Computed values

| Formula | Case | Functional | Remark | Result |
|---|---|---|---|---|
| amorphous Ga2O3 | Ga atom (bonded to 4 O; 3.40 Å from the defect) at interstitial H (charge -1; as a hydroxyl; nearest metals Ga at 2.4 Å, Ga at 2.6 Å, Ga at 2.8 Å, Ga at 2.8 Å and Ga at 2.9 Å) | HSE06 on r2SCAN geometries | such values missed their lab check; a learned potential made the glass; metals trap two of the electrons | quadrupole coupling C_Q of ⁷¹Ga -18.1 MHz |
| amorphous oxide of Ga and Zn in the atomic ratio 2:1 | Ga atom (neighbours O at 1.83, 1.85, 1.87 and 1.88 Å; nearest metal Ga at 2.87 Å; 3.97 Å from the defect) at interstitial H (charge +1; as a hydroxyl; nearest metals Ga at 2.3 Å, Ga at 2.4 Å, Ga at 2.6 Å, Zn at 2.6 Å and Zn at 3.0 Å) | LAK on r2SCAN geometries | such values missed their lab check; a learned potential made the glass | quadrupole coupling C_Q of ⁷¹Ga -6.6 MHz; field-gradient asymmetry η 0.34 |